First-principles data

crystal; space group; method; volume [Å3/atom]
K2LiIrCl6; I4/m; SG4; 23.1
Nb₂CuRh; #12; r²SCAN; 15.2